r2SCAN predicts that In2Au3Sb5 (#160) has a formation energy of 0.0 eV/atom.

PBEsol predicts that Ag5Sn (#5) (-2% biaxial strain in the (100) plane) has a lowest zone-center optical phonon frequency (negative if imaginary) of 67.31 cm-1.

PET-OMat-S (machine-learned potential) gives AgTeS (#1) a formation energy of 0.0 eV/atom.

PBEsol predicts that Sb2OSeS (P1) has a Debye temperature ΘD from the average sound velocity of 182.8 K.